{"formula": "RuGa", "sg": "Immm, no. 71", "xc": "PET-MAD-S 1.6 (machine-learned potential)", "bulk modulus [GPa]": 182}
{"formula": "Fe3Pt12Al", "sg": "P4/mmm", "xc": "r2SCAN", "remark": "not the ground state", "E_form [eV per atom]": -0.40}
{"formula": "C10H6O2", "sg": "P-1, no. 2", "case": "pressure: 0.5 GPa", "xc": "r²SCAN+D3(BJ)-ATM", "average volume per atom [A^3/atom]": 9.4}
{"formula": "ordered Ge0.75Sn0.25Se0.5Te0.5", "sg": "P4mm, no. 99", "case": "+0.8% uniaxial strain parallel to [110]", "xc": "HSE06", "average volume per atom [A^3/atom]": 26.4}
{"formula": "Ta6Al7", "sg": "R-3m, no. 166", "case": "-3% uniaxial deformation along [11-20], cell otherwise fixed", "xc": "PBEsol", "average DOS within approximately ±0.4 eV of the Fermi level [states/eV per atom]": 0.569, "strain energy [meV atom⁻¹]": 15.15, "uniaxial stress (tension positive) [GPa]": -10.58}
{"formula": "Ti", "sg": "R-3m", "xc": "PBEsol", "average DOS within approximately ±0.2 eV of the Fermi level [states/eV per atom]": 1.232, "Fermi-surface average of vF [10⁵ m/s]": 2.755}
{"formula": "Hf3Zr3GaBi2", "sg": "P-62m", "case": "+4.5% biaxial strain in the (11-20) plane", "xc": "r2SCAN", "strain along the (11-20) plane normal [%]": -3.165}
{"formula": "RuNiGe2Si2", "sg": "R-3m", "xc": "SevenNet-l3i5 (machine-learned potential)", "wavenumber of the lowest-lying optical phonon at the Brillouin zone centre (negative if imaginary) [cm^-1]": 62.10}
{"formula": "Ta2V2NbCr7Mo4", "sg": "I-42m, no. 121", "xc": "HLE17", "average DOS within approximately ±0.4 eV of the Fermi level [states/eV per atom]": 0.831}
{"formula": "Cu3Pd3C2", "sg": "R32, no. 155", "xc": "PET-OMat-S (machine-learned potential)", "average volume per atom [A^3/atom]": 12.6}
{"formula": "TiNb5Ir2", "sg": "P-4m2, no. 115", "xc": "N12", "average volume per atom [A^3/atom]": 16.5}
{"formula": "LaMgPS", "sg": "R-3m", "xc": "r2SCAN", "bulk modulus [GPa]": 63}
{"formula": "YbOCl", "sg": "R-3m, no. 166", "xc": "MS1", "remark": "4f levels left out", "hole effective mass (harmonic mean over directions) [m_0]": 2.298}
{"formula": "K2Li2SrP2", "sg": "R-3m, no. 166", "xc": "PBEsol", "E_form [eV per atom]": -0.61}
{"formula": "Ti2Au2C", "sg": "R-3m, no. 166", "xc": "MACE-MPA-0 (machine-learned potential)", "elastic tensor component C44 [GPa]": 38.25, "ν_VRH": 0.348, "polycrystalline longitudinal sound velocity [km/s]": 3.973, "polycrystalline transverse sound velocity [km/s]": 1.919, "ΘD (elastic) [K]": 260.4}
{"formula": "TaIrGe", "sg": "F-43m", "xc": "PET-MAD-S 1.6 (machine-learned potential)", "average volume per atom [A^3/atom]": 18.0}